Simulation summary

BEEF-vdW run on La2O (P4/mmm) finished: density of states within about 0.4 eV of the Fermi level = 0.977 states/eV per atom
MS0 run on SnAu4Mg2 (No. 12), Ag-for-Au substitution (Ag(Au)) (next to 8 Au and 6 Mg), substituted fraction x = 1/24 (remark: doubtful) finished: density of states within about 0.4 eV of the Fermi level = 0.291 states/eV per atom
DFT-PBEsol run on K2PtCl6-type RuK2Br6, S-for-Br substitution (S(Br)), substituted fraction x = 1/24 finished: density of states within about 0.4 eV of the Fermi level = 0.455 states/eV per atom, spin polarisation near the Fermi level = -51.90 %, net spin moment of the cell = 5 μB, largest spin moment on one atom = 1.271 μB
DFT-PBEsol run on A15 AuNb3, Lu-for-Nb substitution (Lu(Nb)), substituted fraction x = 1/24 finished: density of states within about 0.4 eV of the Fermi level = 1.100 states/eV per atom
r2SCAN+SOC run on Al2Co (No. 123), Sn-for-Al substitution (Sn(Al)), substituted fraction x = 1/16 finished: density of states within about 0.4 eV of the Fermi level = 0.429 states/eV per atom
DFT-HSE06 run on CrNi3 (P4/mmm), neutral Ni vacancy (next to 12 Ni), 36-atom cell finished: density of states within about 0.4 eV of the Fermi level = 0.897 states/eV per atom
r2SCAN+SOC run on Ag2Au9Pd (No. 123) finished: density of states within about 0.4 eV of the Fermi level = 0.288 states/eV per atom
DFT-HSE06 run on ordered Hf0.5Zr4.5Ga3O (No. 12), middle dopant pair finished: density of states within about 0.4 eV of the Fermi level = 0.418 states/eV per atom
DFT-HSE06 run on Ca2PdIn8 (P4/mmm) finished: density of states within about 0.4 eV of the Fermi level = 0.390 states/eV per atom, shear modulus (Hill average) = 22.93 GPa, Young's modulus (Hill average) = 59.24 GPa, elastic constant C11 = 73.53 GPa, elastic constant C12 = 31.65 GPa, elastic constant C13 = 35.57 GPa
DFT-r2SCAN run on ordered MnAl2.5Ga0.5 (No. 65) finished: density of states within about 0.4 eV of the Fermi level = 0.309 states/eV per atom, spin polarisation near the Fermi level = 30.63 %, shear modulus (Hill average) = 78.28 GPa, Young's modulus (Hill average) = 189.2 GPa, largest spin moment on one atom = 2.375 μB, energy of mixing from MnAl3 and MnGa3 in the I4/mmm structure = 0.117 meV/atom
SCAN+rVV10 run on Y2Au2SiGe (Cm) (remark: doubtful: the average over energy may be far from the value at the Fermi level itself, and can even change the other way) finished: density of states within about 0.4 eV of the Fermi level = 0.352 states/eV per atom
PBEsol+U run on cubic Laves phase Al2Tb finished: density of states within about 0.4 eV of the Fermi level = 1.662 states/eV per atom, spin polarisation near the Fermi level = -72.17 %, largest spin moment on one atom = 6.140 μB